compound & symmetry & case & functional & remark & result \\
\hline
zincblende GaP & F-43m, cubic & iodine dopant on a phosphorus site & DD-RSH-CAM & a charge may not be stable & zero-phonon line for hole capture in charge state +1 1.77 eV; relaxation energy for hole capture in charge state +1 0.37 eV; mean phonon energy ħω for hole capture at q = +1 21 meV; lower bound to the Huang-Rhys S factor for hole capture at a centre in charge state +1 17.9; classical hole capture barrier (q = +1) 1.34 eV; emission peak energy for radiative hole capture in charge state +1 1.40 eV \\
reaction TaCp(CO)3* → TaCp(CO)2* + CO* on N-terminated ε-TaN(10-11) & - & - & r2SCAN+rVV10//rev-vdW-DF2 & the same calculation in rev-vdW-DF2 missed its lab check; the saddle has no imaginary mode on a rigid slab; an earlier saddle may be higher & forward barrier Ea,fwd, referenced to the adsorbed reactant 0.37 eV \\
cubic diamond (C) & - & substitutional sulfur paired with substitutional sulfur, charge -1, spin 1/2, about Cs symmetry, nucleus: C with 4 C at 1.48 to 1.56 Å, 2.43 Å from the atom with the most spin, mean of 2 alike & PBEsol on HSE06 geometries & - & isotropic ¹³C hyperfine coupling constant 34.3 MHz; ¹³C anisotropic hyperfine parameter b (A∥ = a + 2b) 1.41 MHz; net spin within the atom's Voronoi cell 0.014 electrons \\
amorphous In2O3 & - & O atom (bonded to 3 In; 2.32 Å from the defect) at an O vacancy holding two H (charge +2; as one H on metal and a hydroxyl; the missing O was bonded to 4 In; nearest metals In at 2.1 Å, In at 2.1 Å, In at 2.4 Å, In at 2.6 Å and In at 3.5 Å) & r²SCAN & not checked against measurements; a learned potential made the glass; without the cell's charged background, about 0.2 eV higher per unit of positive charge; with the core hole its sign may differ & initial-state O 1s core-level shift (CLS) from the mean O binding energy in the defect-free film 0.14 eV; O 1s BE shift (initial state only, same atom, defective minus pristine) 0.66 eV \\
interstitial H in amorphous InGaZnO4 (cooling rate of 3 × 10¹² K/s) & - & per-site values, averaged & HSE06 (relaxed in HSE06) + transition-state theory with r2SCAN prefactors & a learned potential made the glass; not checked against measurements; leaves out hops that are too fast for the theory, which lowers the mean & log10 of the proton hop rate (s⁻¹) to another O, lowest-barrier hop, charge state +1, 400 °C 8.3 \\
a single Co adatom on two layers of pseudomorphic Rh on Cu(111) & - & - & transition-state theory on r2SCAN+rVV10 & not checked against measurements; probably depends on the cell's size; the slab's magnetism may be an artefact; the added element's arrangement is assumed; the prefactor is assumed, and may be tenfold off & Γex per path for adatom exchange with a surface atom at 25 °C 5.0 s⁻¹; Γex per path for adatom exchange with a surface atom at 100 °C 1100 s⁻¹; Γex per path for adatom exchange with a surface atom at 250 °C 560000 s⁻¹; Γex per path for adatom exchange with a surface atom at 400 °C 1.7e+07 s⁻¹ \\
diamond cubic Si & - & silicon self-interstitial, M_tot = 1 μ_B at q = +1, M_tot = 0 μ_B at q = 0, metastable state at q = 0 & HISS & one charge is never the lowest (negative U); one vibration describes it poorly; such values missed their lab check & Huang–Rhys factor in charge state +1, starting from the geometry of charge state 0 23; effective harmonic phonon energy of the q = +1 potential energy curve in the +1/0 configuration coordinate diagram 20 meV; Huang–Rhys factor in charge state 0, starting from the geometry of charge state +1 18; effective harmonic phonon energy of the q = 0 potential energy curve in the +1/0 configuration coordinate diagram 13 meV; emission FWHM at 0 K for electron capture in charge state +1 0.11 eV; emission bandwidth at 0 K for hole capture by a center of charge 0 0.20 eV \\
SiH3 adsorbed on Si-terminated tetragonal MoSi2(112) precovered with 8.1 Cl per nm² & - & 1.24 nm² cell & rev-vdW-DF2 & this method missed its lab check on clean surfaces; the surface itself rearranges; the layer rearranges into a higher form than its reference, and a lower one may exist; the layer has a lower arrangement that the search missed; may include a further rebuilding of the surface & reaction energy of formation from gaseous SiH4 and gaseous H2 0.20 eV; weakening of adsorption relative to the clean surface (positive if weaker) 0.98 eV \\
diffusion of the pair of substitutional S and a vacancy on Ti sites along the (011) twin boundary in C54 TiSi2 & - & a shortest, c longest & RPBE & not checked against measurements; the defect's lowest form includes an antisite, and might come apart & point-defect segregation energy from bulk TiSi2 (negative if exothermic) -0.78 eV \\
individual Ge adatom on the TiN(111) slab whose next-layer N sites are saturated with adsorbed NH & - & - & r2SCAN+rVV10 & this method missed its lab check on barriers; an idealized termination & hopping barrier along the easiest diffusion direction 0.627 eV \\
the reaction Hf(NH3)Cp2Cl2* → Hf(NH3)Cp2Cl* + Cl* on Hf/N-terminated HfN(100) & - & - & optB88-vdW//rev-vdW-DF2 & the same calculation in rev-vdW-DF2 missed its lab check; no saddle, as the path falls straight to the products & top of the proposed energy profile, referenced to the adsorbed reactant 0.23 eV \\
O vacancy with 2 N in place of 2 O beside it near the interface of monoclinic HfO2(001) on amorphous SiO2 & - & 0.7 Å from interface 1 in m-HfO2 & HSE & one site in one model; shallow levels aren't counted; involves a charge at which two N have bonded as N2 or its anion; the defect moves or rebonds away from this site; a nearby site is lower; a lower state of another sort isn't counted; includes a wider rearrangement of the stack; a more oxidized form may be more stable & stable charge state with the Fermi level at the VBM of monoclinic HfO2 6 e; lowest-formation-energy charge state for EF at the conduction band edge of m-HfO2 -2 e \\
added Ir atom in a-In2O3 & - & q = -1, midgap Fermi level, mean over the most stable site in each supercell & r²SCAN & not checked against measurements; a learned potential made the glass & E_sol (ref. bulk Ir) 2.44 eV; solution energy relative to a free iridium atom -4.66 eV \\
amorphous InGaO_x (In/Ga = 1/5) & - & Ga atom (bonded to 5 O; to 4 O without the defect; 3.50 Å from the defect) at interstitial H (charge -1; as H on metal; nearest metals Ga at 1.5 Å, In at 2.2 Å, Ga at 2.7 Å, Ga at 3.1 Å and Ga at 3.2 Å) & LAK on r2SCAN geometries & such values missed their lab check; a learned potential made the glass; usually not the lowest form at this charge & ⁷¹Ga C_Q 18.2 MHz \\
AuAl2 & Fm-3m, cubic & phosphorus interstitial, energetically preferred kick-out site, P on the Au site with the Au atom pushed off-lattice, P coordinated by 8 Al & r²SCAN & - & net Bader charge of phosphorus -2.39 e; P Bader volume 30.4 Å^3 \\
InF3(01-12) & - & reaction In(CH3CN)2* + 3 F* → In vacancy + InF3(CH3CN)2(g) at a top In atom (originally bonded to 6 F), 1.17 nm² cell & HSE06-D3(BJ)//r2SCAN+rVV10 & not checked against measurements; a state may be metastable & energy required for desorption of the etch product 3.96 eV \\